Pt(111) coating on BP(110) (zinc blende structure) | r²SCAN+rVV10 (remark: this method failed its lab check) | equilibrium contact angle: 36 °
Au(001) coating on HfN(001) (rock salt structure) | r²SCAN+rVV10 (remark: the work of adhesion missed its lab check) | equilibrium contact angle: 23 °
TiN(001) coating on V-terminated VB₂(0001) (aluminium diboride structure) | r²SCAN+rVV10 (remark: this method failed its lab check) | equilibrium contact angle: 21 °
TiN(001) coating on Zr-terminated SrZrO₃(101) (orthorhombic perovskite structure) | r²SCAN+rVV10 (remark: this method failed a lab check: a work of adhesion's change between two substrates) | equilibrium contact angle: 60 °
Al(111) coating on PdSi(011) (MnP structure) | r²SCAN+rVV10 (remark: this method failed its lab check) | equilibrium contact angle: 20 °
Pb(001) coating on GeO₂(101) (rutile structure) | r²SCAN+rVV10 (remark: this method failed a lab check: a work of adhesion's change between two substrates) | equilibrium contact angle: 44 °
Au(001) coating on Ni₂Si(100) (Co2Si structure) | r²SCAN+rVV10 | equilibrium contact angle: 0 °
Cu(111) on IrSi(010) (MnP structure) | r²SCAN+rVV10 | equilibrium contact angle: 29 °
Pt₃Sn(111) coating on B-terminated MoB₂(0001) (rhombohedral MoB₂ structure) | r²SCAN+rVV10 | equilibrium contact angle: 29 °
Sb(0001) coating on MoO₂(010) (tugarinovite structure) | r²SCAN+rVV10 | equilibrium contact angle: 63 °
Bi(0001) coating on BaO-terminated BaSnO₃(001) (cubic perovskite structure) | r²SCAN+rVV10 (remark: this method failed a lab check: a work of adhesion's change between two substrates) | equilibrium contact angle: 84 °
TiN(001) on MoO2(−101) (tugarinovite structure) | r²SCAN+rVV10 (remark: this method failed its lab check) | equilibrium contact angle: 76 °
Cr(110) coating on C-terminated Ti₃AlC(001) (antiperovskite structure) | r²SCAN+rVV10 | equilibrium contact angle: 71 °
Ru(0001) coating on Re-terminated ReB₂(0001) (rhenium diboride structure) | r²SCAN+rVV10 | equilibrium contact angle: 41 °
TiN(001) on NbSi2(0001) (C40 structure) | r²SCAN+rVV10 | equilibrium contact angle: 54 °
CuAu(101) coating on RuSi(110) (caesium chloride structure) | r²SCAN+rVV10 | equilibrium contact angle: 40 °
Ti(0001) on Ga-ended Ti2GaC(0001) (211 MAX structure) | r²SCAN+rVV10 (remark: this method failed its lab check) | equilibrium contact angle: 42 °
Sb(0001) coating on BaO-terminated BaZrO₃(001) (cubic perovskite structure) | r²SCAN+rVV10 (remark: this method failed a lab check: a work of adhesion's change between two substrates) | equilibrium contact angle: 73 °
TiN(001) coating on Hf-terminated SrHfO₃(101) (orthorhombic perovskite structure) | r²SCAN+rVV10 (remark: this method failed a lab check: a work of adhesion's change between two substrates) | equilibrium contact angle: 53 °
CoAl(110) on Ta-ended Ta2N(10−11) (ε-Fe2N structure) | r²SCAN+rVV10 | equilibrium contact angle: 51 °
Bi(0001) coating on GaN(10−10) (wurtzite structure) | r²SCAN+rVV10 (remark: this method failed its lab check) | equilibrium contact angle: 48 °
TiN(001) coating on LaInO₃(001) (orthorhombic perovskite structure) | r²SCAN+rVV10 (remark: this method failed its lab check) | equilibrium contact angle: 72 °
NiAl(110) coating on Al-terminated Ta₂AlC(0001) (211 MAX structure) | r²SCAN+rVV10 | equilibrium contact angle: 41 °
Zn(0001) coating on LaB₆(111) (calcium hexaboride structure) | r²SCAN+rVV10 (remark: the work of adhesion missed its lab check) | equilibrium contact angle: 0 °
Cd(0001) on HfSiO4(101) (zircon structure) | r²SCAN+rVV10 (remark: this method failed a lab check: a work of adhesion's change between two substrates) | equilibrium contact angle: 57 °
CuAu(101) coating on Ni₂Si(210) (Co2Si structure) | r²SCAN+rVV10 | equilibrium contact angle: 27 °